Calculated properties

N2H4 adsorbed on bare Ti(0001), coverage 0.84 per nm², reacted: split into 2 × NH2 (on Ti), 1 N-N bond opened by r²SCAN+rVV10 (remark: this method missed its lab check; the slab's magnetism is unchecked; the slab's magnetism is probably much exaggerated; other products may be lower) → reactive adsorption energy from the gas (negative if exothermic) -5.49 eV
titanium diboride in #191, vacancy-mediated Y diffusion, at a Ti lattice site with a paired Ti vacancy, rich limits bounded by the pure elements or by spontaneously forming vacancies, no competing compounds included by DFT-r2SCAN (remark: this method missed its lab check; may not be converged with the cell's size; diffusion in real samples may be far faster) → activation energy of diffusion with equilibrium vacancies (Ti-rich) 11.13 eV, activation energy of diffusion with equilibrium vacancies (B-rich) 7.77 eV
Mn diffusion along the (10-12)[1-210] symmetric tilt grain boundary in hcp Ru by RPBE (remark: the same calculation in r2SCAN missed its lab check) → activation energy including any defect formation (along [1-210]) 3.51 eV, activation energy including any defect formation (along [10-1-1]) 3.95 eV
chlorinated α-Al2O3(0001) slab with a terminal Cl density of 5.1 nm⁻² and a bridging OH density of 5.1 nm⁻², C atom (in C4H10AlO; bonded to 3 H and C; 0.6 Å above the adsorbate-free surface's top heavy atom) of the adsorbed product of the step O-H* + AlMe2(OiPr) → O-AlMe(OiPr)* + CH4, at a coverage of 0.73/nm² by HSE06 ΔSCF on r²SCAN+rVV10 geometries (remark: not checked against measurements; the product may have lower forms) → core-level C 1s binding-energy shift (relative to C bonded to 3 H and C in gaseous AlMe2(OiPr)) 0.80 eV
β-Ga2O3 in C2/m, Zn on Ga's site next to interstitial Li, charge +1, spin 1/2, on the Ga site with 4 O at a mean 1.84 Å, about C1 symmetry, nucleus: O with 2 Ga at 1.90 to 2.01 Å and 1 Zn at 1.92 Å, with the most spin by PBEsol on HSE06 geometries → isotropic ¹⁷O hyperfine coupling a -44.7 MHz, axial ¹⁷O hyperfine coupling b (A∥ = a + 2b) -73.7 MHz, quadrupole coupling eQVzz/h of ¹⁷O -4.03 MHz, net spin on the atom (in its Voronoi cell) 0.468 electrons
substitutional hydrogen on an oxygen site, H_O, in amorphous indium gallium tin oxide (In:Ga:Sn = 4:1:1), averaged across sites, E_F at the CBM, relative to half the O2 and half the H2 energies by DD-PBE0 (remark: a learned potential made the glass; not checked against measurements; some of its traps are shallow in r2SCAN, and may ionise in a larger cell; at some sites another trap is over 1 eV lower) → formation energy (charge -1) 4.27 eV
transition state for gas-phase oxidative addition of H2O to Ru(CH2CHCHCH2)(CO)2 to give RuH(CH2CHCHCH2)(OH)(CO)2, singlet pathway by ωB97X-D3(BJ) → magnitude of the imaginary frequency 1100 cm-1, total Hirshfeld charge on the first reactant's atoms 0.22 e
germanium in #227, ordered alloy formed by replacing 1 out of every 16 Ge atoms with C, Ge15C (F-43m), uncharged cell, stretched in the [111] direction with all other strains free to relax by DFT-r2SCAN → shortest Ge-C distance (among the unstrained crystal's neighbours, at the highest stress) 2.03 Å, longest Ge-C distance (among the unstrained crystal's neighbours, at the highest stress) 3.31 Å, shortest Ge-Ge distance (among the unstrained crystal's neighbours, at the highest stress) 2.43 Å, longest Ge-Ge distance (among the unstrained crystal's neighbours, at the highest stress) 2.72 Å
ZrO2:(Si,Ti) in the polar Pca2₁ phase, on 3.12% and 3.12% of cation sites respectively, stress-free, one Zr30SiTiO64 SQS, monodomain, 1 = long axis, 3 = polarization direction with fluorite as the nonpolar reference by r²SCAN+rVV10 (remark: not checked against measurements; the polar phase is strongly distorted) → elastic constant C11 287 GPa, elastic constant C22 403 GPa, elastic constant C33 407 GPa, elastic constant C23 144 GPa, elastic constant C13 112 GPa, elastic constant C12 125 GPa
SiO2 on Si0.75Ge0.25(001) strained to Si, Ge atom (bonded to 3 Si at 2.39 to 2.72 Å and 1 Ge at 2.43 Å; 2.1 Å from the defect's centre; 7.7 Å into the Si0.75Ge0.25 from the other interface) at a Si vacancy (charge -2; 8.9 Å into the Si0.75Ge0.25 from the interface) in a stack by PBEsol ΔSCF on HSE06 geometries (remark: atoms' shifts narrowly missed their lab check; one small model of the interface; the alloy is an ordered stand-in) → core-level Ge 2p binding-energy shift (relative to the mean line inside the Si0.75Ge0.25 without the defect) -0.85 eV, initial-state part of the Ge 2p shift (relative to the mean line inside the Si0.75Ge0.25 without the defect) -0.72 eV, final-state (screening) part of the Ge 2p shift (relative to the mean line inside the Si0.75Ge0.25 without the defect) -0.13 eV
gaseous SiH3Cl, name: chlorosilane by binary-encounter-Bethe (BEB) theory on G0W0 levels//ωB97X-D3(BJ) (remark: not checked against measurements) → total electron-impact ionization cross section at 12 eV 0.0214 Å², total electron-impact ionization cross section at 15 eV 0.920 Å², total electron-impact ionization cross section at 20 eV 2.97 Å², total electron-impact ionization cross section at 30 eV 5.71 Å², total electron-impact ionization cross section at 50 eV 7.60 Å², total electron-impact ionization cross section at 70 eV 7.79 Å²
MFM capacitor at V = 0 (film: Pca21 ZrO2 (001), both electrodes: Mo (110)), 8 cation planes thick, bcc Mo strained to fit the film, abrupt single-domain model, polarization counted from cubic fluorite, with 1/2 N added for each outermost cation at its top interface, polarized away from the top interface by PBEsol on r²SCAN+rVV10 geometries (remark: the same calculation in HSE06 missed its lab check) → electron barrier (interface that the polarization points away from) 1.27 eV, electron barrier (interface that the polarization points toward) 1.22 eV, hole barrier (interface that the polarization points away from) 2.58 eV, hole barrier (interface that the polarization points toward) 2.63 eV
amorphous Ga-Zn-O with Ga:Zn = 5:1, Ga atom (bonded to 4 O; 2.70 Å from the defect) at an O vacancy with one H 2.9 Å away (charge -1; as H on metal; the missing O was bonded to 3 Ga; the metals nearest to the vacant site are Ga at 1.6 Å, Ga at 1.6 Å, Ga at 2.1 Å, Ga at 3.4 Å and Ga at 3.4 Å) by HSE06 on r²SCAN geometries (remark: such values missed their lab check; a learned potential made the glass; metals trap two of the electrons; the sign means little, as η is near 1) → quadrupole coupling C_Q of ⁷¹Ga -29.4 MHz
baddeleyite (zirconia), F_i-F_O associate, charge -1, spin 1/2, on the O site with 3 Zr at a mean 2.09 Å, about C1 symmetry, nucleus: Zr with 7 O at 2.07 to 2.32 Å, 3.37 Å from the atom with the most spin by DFT-HSE06 (remark: hardly checked against measurements for such a metal; the orbital term is left out, and may be large; the isotropic part lacks core polarization) → axial ⁹¹Zr hyperfine coupling b (A∥ = a + 2b) 2.24 MHz
niobium diboride in #191, W_Nb defect by PBEsol on r²SCAN geometries (remark: not checked against measurements) → solution energy (against bulk W and bulk Nb) 1.93 eV
aqueous [TeO2(H3SiO4)(OH)3]²⁻, octahedral, singlet, ligand bound by 1 O, protonated at O ×3; ligand, in any protonation state: silicate by ωB97M-V/SMD//B3LYP-D4 with no outer waters → intrinsic atomic orbital charge on Te 2.75 e, intrinsic atomic orbital charge on the H3SiO4 ligand -0.82 e, mean intrinsic atomic orbital charge per hydroxide ligand -0.54 e, mean intrinsic atomic orbital charge per oxo ligand -1.15 e, intrinsic atomic orbital charge on the most positive H 0.422 e
amorphous multicomponent oxide with In, Ga and Zn cations in a mole ratio of 2:1:1, Ga atom (bonded to 4 O and 1 H; to 5 O without the defect; 2.02 Å from the defect) at an O vacancy holding one H (charge -1; as H on metal; the missing O was bonded to 1 In and 2 Ga; nearest metals Ga at 1.9 Å, Ga at 2.0 Å, In at 2.3 Å, In at 3.0 Å and Zn at 3.5 Å) by DFT-r2SCAN (remark: not checked against measurements; a learned potential made the glass; it may ionize in a larger cell; metals trap two of the electrons, and in HSE06 such forms are almost never as stable as charge +1; without the cell's charged background, about 0.2 eV higher per unit of positive charge; with the core hole its sign may differ) → initial-state Ga 1s binding-energy shift (relative to its element's mean in the defect-free film) 0.13 eV, initial-state Ga 1s binding-energy shift (relative to the same atom without the defect) 0.42 eV
zinc blende GaN co-doped with 25% Mg and 8.33% Mo on the cation sites, 0 GPa, Ga32Mg12Mo4N48 quasirandom supercell, single configuration by r²SCAN+rVV10 (remark: not checked against measurements) → energy relative to the wurtzite phase -16.3 meV per formula unit
clean (101) face of anatase-phase TiO2, etch step *OH + *OH → *O + H2O(g) (H2O forming from OH and a neighbouring OH; once the site has reacted with 2 HBr), 1.16 nm² surface cell by HSE06-D3(BJ)//r²SCAN+rVV10 (remark: not checked against measurements; the initial surface may have a lower form) → activation barrier 0.93 eV, reverse barrier (from the adsorbed products) 0.41 eV
amorphous In-Zn-O with In:Zn = 2:1, Zn atom (neighbours O at 1.92, 1.93, 1.93 and 2.25 Å; nearest metal In at 3.23 Å; 2.86 Å from the defect) at interstitial H (charge +1; as a hydroxyl; nearest metals In at 2.5 Å, In at 2.6 Å, Zn at 2.7 Å, In at 2.8 Å and Zn at 2.9 Å) by HSE06 on r²SCAN geometries (remark: such values missed their lab check; a learned potential made the glass) → quadrupole coupling C_Q of ⁶⁷Zn 36.4 MHz, field-gradient asymmetry η 0.35
O interstitial near the amorphous ZrO2/amorphous Al2O3 interface, 0.2 Å into amorphous Al2O3 from interface 2, bonded to 1 Al + 1 O + 2 Zr at charge 0 and to 1 Al + 2 Zr at charge -2 by HISS (remark: one site in one model; a metastable level in HSE06; not converged with the cell's size; the same calculation in HSE06 missed its lab check) → transition level above valence band of amorphous ZrO2 (-1/-2) 2.19 eV
(0001)-oriented β-Si3N4 with 6.0 OH and 6.0 NH surface species per nm², band of the bend of OH bonded to Si (mixed with the antisymmetric Si-N stretch of NH bonded to two Si; Si-O stretch of OH bonded to Si; the higher in wavenumber of 2 such; one mode per cell) at the reacting site after the step O-H* + HfCl4 → O-HfCl3* + HCl, cell area 1.5 nm² by HSE06-D3(BJ) (remark: not checked against measurements; the product may have lower forms) → infrared intensity (per cell, field normal to the surface) 2.5 km/mol
bare In0.5Ga0.5As(110), etch step *GaBr + HBr(g) → *GaBr-Br + H (on 1 As), where Br is shared with Ga (HBr splitting its H-Br bond; once the site has reacted with 1 HBr), 1.46 nm² cell by r²SCAN+rVV10 (remark: the alloy is an ordered stand-in; the molecule first splits at other atoms; the saddle covers only a later part of the step; charges from the smooth valence density) → total Bader charge of the atoms that came from the gas (at the transition state) -0.78 e
selenium-substituted Zn0.67Mg0.33O in the layered hexagonal structure held planar, with 2.08% of anion sites occupied by Se, 0 GPa, Zn32Mg16O47Se quasirandom supercell, single configuration by DFT-r2SCAN (remark: not checked against measurements) → lattice constant a 3.457 Å, lattice constant c 4.412 Å
hydroxyl-terminated MgO(111) with 13.1 bridging OH groups per square nanometer, C atom (in C5H5MgO3; bonded to H and 2 C; C-C 1.36 to 1.50 Å) of the adsorbed product of the step O-Mg(C5H5)* + O3 → O-Mg(C5H5O3)* (earlier: MgCp2 binds at O-H and loses Cp as CpH), at a coverage of 1.09/nm² by r²SCAN on r²SCAN+rVV10 geometries (remark: the product may have lower forms) → Bader charge of C (ground state) -0.12 e, Bader charge of C (with the core hole, counting its charge) -1.23 e, adsorbate's gain of Bader electrons with the core hole (which overstates the charge transfer) 0.10
Ti diffusion along the coincidence interface of Ru(0001) with Ti-terminated TiN(111), matched at 16:13 surface cells, rotated by 13.9°, TiN strained by 0.3% and 0.3% by DFT-PBEsol (remark: the same calculation in r2SCAN missed its lab check; an idealized interface) → energy of the substitutional Ti above the most stable state of Ti there 0.00 eV, energy of the pair of substitutional Ti and a vacancy on Ru sites above the most stable state of Ti there 1.75 eV
reaction consuming 5 TiI4(g) and 23 SiH3N(CH3)2(g) and releasing 23 CH3NCH2(g), 20 SiH3I(g) and 16 H2(g) per Ti5Si3(s) formed by optB88-vdW//rev-vdW-DF2 (remark: this method missed its lab check, putting depositions too far uphill) → electronic reaction energy 37.90 eV, reaction free energy with each gas at 1 bar (200 °C) 13.32 eV, reaction free energy with each gas at 1 bar (300 °C) 9.14 eV, reaction free energy with each gas at 1 bar (400 °C) 4.94 eV
V_O defect in amorphous In-Si oxide, In/Si = 14/1, average of 4 O sites with 3 nearest-neighbor In by DFT-HSE06 (remark: a learned potential made the glass; not checked against measurements; the RPA puts such levels lower in energy; leaves out sites that trap nothing; some of its traps are shallow in r2SCAN, and may ionise in a larger cell) → transition level below conduction band (+2/0, after any downhill hop at each charge) -0.77 eV, transition level below conduction band (+2/0, with both charges kept at one site) -0.21 eV
copper in #225, Mg_Cu–P_Cu defect pair, 108-site supercell, pair separation 4.40 Å, lattice-site separation 4.37 Å, 2 common host neighbors by RPBE on rescaled r²SCAN geometries (remark: the same calculation in r2SCAN missed its lab check on indium's pairs in Cu and Ag) → binding energy (positive if they attract) 0.011 eV
metathesis reaction GeH2(CH2CH3)2 + Zn(C2H5)2 → GeH(CH2CH3)3 + ZnH(C2H5) in the gas phase by ωB97X-D3(BJ) → activation entropy at 298 K and 1 bar (from separated reactants, singlet path) -197.5 J/(mol K), zero-point contribution to the activation enthalpy (from separated reactants, singlet path) 1.8 kJ/mol
gas-phase dissociative ionization e⁻ + SnF(hmds) → Sn(hmds) + F⁺ + 2 e⁻, hmds: bis(trimethylsilyl)amido by ωB97M-V//ωB97X-D3(BJ) (remark: not checked against measurements) → thermochemical threshold energy at 0 K 22.71 eV
transition state for conversion of SiCl(CH3)3 and PH3 into CH3Si(CH3)2PH2 and HCl by homogeneous vapor-phase protonolysis, singlet channel, step 1 out of 2 by ωB97X-D3(BJ) → magnitude of the imaginary frequency 148 cm-1, Cl-P distance (additional bond between the two reactants) 2.81 Å, Cl-P Mayer bond order (additional bond between the two reactants) 0.15, total Hirshfeld charge on the first reactant's atoms -0.23 e